Simulation summary

MgSnSeTe [P3m1] / rVV10 / elastic constant C44: 4.74 GPa / Poisson's ratio (Hill average): 0.358
Ni4CoCu3O8 [R-3m] / CHGNet 0.3.0 (machine-learned potential) / elastic constant C44: 9.86 GPa / Poisson's ratio (Hill average): 0.437 / longitudinal speed of sound in a polycrystal: 5.679 km/s / transverse speed of sound in a polycrystal: 1.904 km/s / elastic Debye temperature: 289.4 K
MnInAl2 [I4/mmm] / MACE-MPA-0 (machine-learned potential) / elastic constant C44: 10.16 GPa / Poisson's ratio (Hill average): 0.351 / longitudinal speed of sound in a polycrystal: 4.165 km/s / transverse speed of sound in a polycrystal: 1.996 km/s / elastic Debye temperature: 261.1 K
Pt3AuSn8 [R-3] / PET-MAD-S 1.6 (machine-learned potential) / elastic constant C44: 7.69 GPa / Poisson's ratio (Hill average): 0.449 / longitudinal speed of sound in a polycrystal: 3.181 km/s / transverse speed of sound in a polycrystal: 0.970 km/s / elastic Debye temperature: 114.5 K
Ca6IrO [P-31m] / SevenNet-l3i5 (machine-learned potential) / elastic constant C44: 10.64 GPa / Poisson's ratio (Hill average): 0.360 / longitudinal speed of sound in a polycrystal: 3.983 km/s / transverse speed of sound in a polycrystal: 1.863 km/s / elastic Debye temperature: 194.8 K
LaFe2Ga [P63/mmc] / PBEsol / elastic constant C44: 21.63 GPa / Poisson's ratio (Hill average): 0.338 / longitudinal speed of sound in a polycrystal: 4.489 km/s / transverse speed of sound in a polycrystal: 2.221 km/s / elastic Debye temperature: 281.1 K
AgNiSn [F-43m] / r2SCAN / elastic constant C44: 23.80 GPa / Poisson's ratio (Hill average): 0.386 / longitudinal speed of sound in a polycrystal: 4.034 km/s / transverse speed of sound in a polycrystal: 1.736 km/s / elastic Debye temperature: 222.0 K
MnIr2Sn4 [R-3m], with the lattice vectors of MnIr2Al4 / MACE-MPA-0 (machine-learned potential) / elastic constant C44: 48.62 GPa / Poisson's ratio (Hill average): 0.426 / longitudinal speed of sound in a polycrystal: 5.489 km/s / transverse speed of sound in a polycrystal: 1.965 km/s / elastic Debye temperature: 269.2 K